First-principles data

With PBEsol, we obtain for the band of the free N-H stretch of hydrogen-bonded NH2 bonded to Hf and Si (one mode per cell) at the reacting site after the step N-HfCl2(NH2)* + NH3 → N-HfCl(NH2)2* + HCl (earlier: HfCl4 binds at N-H and loses Cl as HCl, then NH3 replaces the grafted group's Cl with NH2, releasing HCl) on β-Si3N4(0001) with 6.0 NH2 and 6.0 NH per nm² (1.5 nm² cell) (remark: not checked against measurements; the product may have lower forms; rough, from few k-points) an infrared intensity (per cell, summed over both in-plane directions) of 30 km/mol.
Calculations on the band of the bend of CH bonded to two C and Ru (mixed with the C-C stretch of CH bonded to two C and Ru; the 3rd highest in wavenumber of 4 such; 2 modes per cell) at the reacting site before the step O-H* + O-Ru(C5H5)* → (O)2Ru* + CpH (earlier: RuCp2 binds at O-H and loses Cp as CpH) on amorphous SiO2 with 4.1 OH per nm² (1.5 nm² cell) with rev-vdW-DF2 (remark: not checked against measurements; one small patch, and a learned potential made the glass) yield an infrared intensity (per cell, field normal to the surface) of 6.1 km/mol.
Calculations on the band of the umbrella of CH3 bonded to Al (2 modes per cell) at the reacting site after the step O-SiMe3* + AlMe3 → O-AlMe2* + SiMe4 (earlier: SiMe3(NMe2) binds at O-H and loses NMe2 as HNMe2) on hydroxylated α-Al2O3(0001), with 15.3 bridging OH per nm² (1.4 nm² cell) with r2SCAN+rVV10 (remark: not checked against measurements; the product may have lower forms) yield an infrared intensity (per cell, field normal to the surface) of 36 km/mol.
With rev-vdW-DF2, we obtain for the band of the Ge-H stretch of GeH bonded to three Ge (2 modes per cell) beside the reacting site before the step BH3(g) → BH2* + H* (at two bonded surface atoms (bare Ge and bare Ge)) on otherwise hydrogen-terminated Ge(110) surface (cell covering 1.4 square nanometres) (remark: not checked against measurements) an infrared intensity (per cell, field normal to the surface) of 31 km/mol.
With rev-vdW-DF2, we obtain for the band of the bend of OH bonded to two Zn (the lower in wavenumber of 2 such; one mode per cell) at the reacting site before the step O-H* + O-ZnEt* → (O)2Zn* + C2H6 (earlier: ZnEt2 binds at O-H and loses Et as C2H6) on amorphous InGaZnO4 surface model (OH coverage = 6.9 nm⁻²) (cell covering 1.2 square nanometres) (remark: not checked against measurements; one small patch, and a learned potential made the glass; less sure, as it couples to atoms that were held) an infrared intensity (per cell, field normal to the surface) of 4.2 km/mol.
With rev-vdW-DF2, we obtain for the band of the C-H stretch of CH bonded to two C and Ru (5 modes per cell) at the reacting site after the step RuCp2 → Ru(C5H5)* + C5H5* on bare W(110) (1.1 nm² cell) (remark: not checked against measurements; the product may have lower forms) an infrared intensity (per cell, field normal to the surface) of 1.8 km/mol.
With rev-vdW-DF2, we obtain for the band of the symmetric N-C stretch of CH3 bonded to N (one mode per cell) at the reacting site after the step SiMe3(NMe2) → SiMe3* + NMe2* on Mo(110)-(2×1)-O with O in threefold hollows at half-monolayer coverage (cell covering 1.1 square nanometres) (remark: not checked against measurements; the product may have lower forms) an infrared intensity (per cell, field normal to the surface) of 11 km/mol.
Calculations on the band of the Zr-O stretch of O bonded to two Hf and Zr (mixed with the skeletal bend at Hf bonded to Cl and six O; one mode per cell) at the reacting site after the step O-H* + ZrCl4 → O-ZrCl3* + HCl on hydroxylated m-HfO2(-111) (2.3 terminal OH and 2.3 μ-OH per nm²) (cell covering 1.3 square nanometres) with rev-vdW-DF2 (remark: not checked against measurements; the product may have lower forms) yield an infrared intensity (per cell, field normal to the surface) of 95 km/mol.
Calculations on the band of the bend of SiH bonded to Ge and two Si (2 modes per cell) at the reacting site after the step SiH3CH3(g) → SiH2CH3* + H* (at two bonded surface atoms (bare Ge and bare Ge)) on otherwise hydrogen-terminated Si(110) surface (cell covering 1.3 square nanometres) with r2SCAN+rVV10 (remark: not checked against measurements; the product may have lower forms) yield an infrared intensity (per cell, field normal to the surface) of 1.6 km/mol.
With rev-vdW-DF2, we obtain for the band of the C-C stretch of CH bonded to two C and Pt (mixed with the bend of CH bonded to two C and Pt; C-C stretch of CH3 bonded to C; the 3rd highest in wavenumber of 3 such; one mode per cell) at the reacting site after the step Pt(MeCp)Me3 → Pt(MeCp)Me2* + Me* on Ru(0001) with hcp-site O at one-quarter-monolayer coverage in a (2×2) arrangement (cell covering 1.0 square nanometres) (remark: not checked against measurements; the product may have lower forms) an infrared intensity (per cell, field normal to the surface) of 1.0 km/mol.
Calculations on the band of the antisymmetric deformation of CH3 bonded to Si (6 modes per cell) at the reacting site after the step SiHMe3 → SiMe3* + H* on bare Ir(111) (1.0 nm² cell) with r2SCAN+rVV10 (remark: not checked against measurements; the product may have lower forms) yield an infrared intensity (per cell, field normal to the surface) of 3.1 km/mol.
Calculations on the band of the symmetric Co-Mo stretch of Mo bonded to three Cl, five Co and O (mixed with the motion of the slab's own bonds; one mode per cell) at the reacting site after the step MoOCl4 → MoOCl3* + Cl* on Co(0001) with no preadsorbed species (cell covering 0.8 square nanometres) with rev-vdW-DF2 (remark: not checked against measurements; the product may have lower forms; less sure, as it couples to atoms that were held) yield an infrared intensity (per cell, field normal to the surface) of 0.1 km/mol.